Zn₅Au₆Sc (Cmmm)
functional: r²SCAN
field gradient Vzz (Sc): -0.57 ×10²¹ V/m²
field gradient's asymmetry (Sc): 0.33
quadrupole coupling size (Sc): 3.05 MHz
highest NQR line (Sc): 0.646 MHz

Fe₂V₃SbP₆O₂₄ (P1)
functional: r2SCAN+U
net magnetic moment: 0.1 μB/atom

MnLa₂N₃ (P1)
functional: r²SCAN
electrons per atom (filled shells, La 5d): 1.5
band centre from the Fermi level (filled shells, La 5d): -3.11 eV
electrons per atom (filled shells, La 4f): 0.2
band centre from the Fermi level (filled shells, La 4f): -2.25 eV
electrons per atom (filled shells, Mn 3d): 5.2
band centre from the Fermi level (filled shells, Mn 3d): -3.35 eV

SrBa₂Na₃As₂P (Amm2)
functional: r2SCAN+rVV10 shifted to the HSE06 gap
refractive index at 589 nm (along a): 3.29
refractive index at 589 nm (along b): 3.43
refractive index at 589 nm (along c): 3.41

In₆NiBa (P4/mmm)
functional: r²SCAN
nearest neighbours (Ni–In): 2.77 Å
nearest neighbours (In–In): 2.81 Å
nearest neighbours (Ba–In): 3.62 Å

CuBaF₆ (R3̄m)
functional: r²SCAN
states at the Fermi level: 0.36 per eV per atom

V₂Cs₃Br₉ (P6₃/mmc)
functional: r2SCAN+U+rVV10
electrons per atom (filled shells, Cs 5p): 6.0
band centre from the valence band top (filled shells, Cs 5p): -7.03 eV
electrons per atom (filled shells, V 3d): 3.5
band centre from the valence band top (filled shells, V 3d): -1.79 eV
electrons per atom (filled shells, Br 4p): 5.5
band centre from the valence band top (filled shells, Br 4p): -1.98 eV

TaSnAlO₆ (P3̄1c)
functional: r²SCAN
volume: 11 Å³/atom

RhMnCrGe (F4̄3m)
functional: r²SCAN
site moments (Cr): -2.72 μB
site moments (Mn): 3.80 μB
site moments (Rh): 0.40 μB
site moments (Ge): 0.11 μB

RuSnFeO₆ (P4₂nm)
functional: r2SCAN+U
mean Bader basin volume (Fe): 7.6 Å³
mean Bader basin volume (Sn): 9.8 Å³
mean Bader basin volume (Ru): 9.8 Å³
mean Bader basin volume (O): 12.1 Å³

Cu₂Mg₅Ba (Immm)
functional: r²SCAN
absorption of a small sphere in water (400 to 700 nm): 23 μm²/μm³
absorption of a small sphere in water (700 to 1350 nm): 3.7 μm²/μm³

Al₃Ga₄Ag₂ (P1̄)
functional: r²SCAN
electrons per atom (filled shells, Al 3p): 2.0
band centre from the Fermi level (filled shells, Al 3p): -4.30 eV

C17H13BrN4O2S (P-1)
functional: r2SCAN+rVV10
mean electron effective mass: 11.00 m_e

C2H7FeO8P (P21/c)
functional: r2SCAN+U+rVV10
mean Bader charge (Fe): 1.56 e
mean Bader charge (H): 0.57 e
mean Bader charge (C): 0.82 e
mean Bader charge (P): 3.64 e
mean Bader charge (O): -1.36 e

VNb₆Rb₂Cl₁₈ (R3̄)
functional: r2SCAN+U
electrons per atom (filled shells, Cl 3p): 5.4
band centre from the valence band top (filled shells, Cl 3p): -4.32 eV

Hg₂AgK₃F₉ (P3̄m1)
functional: r²SCAN
volume: 18 Å³/atom